Simulation summary

r2SCAN+SOC gives ScRh6Ga5 in Cmmm a formation energy per atom of -0.8 eV per atom.
PBEsol+D3(BJ) predicts that a neutral Si_Ge center in CGeSi in P-3m1 (24-site supercell) has a density of states within about 0.4 eV of the Fermi energy of 0.118 states/eV per atom.
HSE12s predicts that Pd4Zn5Zr (110) in P4/mmm (6.5 Å slab) (remark: doubtful: it includes the strain energy of another functional's geometry) has an E_surf of 1.3 J m⁻².
SevenNet-l3i5 (machine-learned potential) predicts that a F_O center (site 1 of 3) in IrO5Y in C2/c (sublattice concentration 1/20) has a ΔE_sub of -1.9 eV.
DFT-r2SCAN predicts that a neutral Cu_Ni center in CoCuNiS4 in Imma (28-atom host supercell, chemical potentials taken from the elemental phases) has a defect formation enthalpy ΔHf of 1.3 eV.
DFT-r2SCAN predicts that Ba2Ca2Sn2As3P in Cm has a volume of 30 Å^3/atom.
DFT-PBEsol gives a neutral Va_Mg center in Co3CrMg2S8 in R-3m (28-site supercell) (remark: not the ground state) a total magnetization of the cell of 4 μB and a maximum site-projected spin moment of 2.647 μB.
DFT-HSE06 gives a neutral Va_Cs center (10-fold site) in Cs3H5Pd in P4/mbm (36-site supercell) a calculated max. energy gap near EF of 3.209 eV, a calculated electronic gap between occupied and empty levels of 0.000 eV and a maximum site-projected spin moment of 0.329 μB.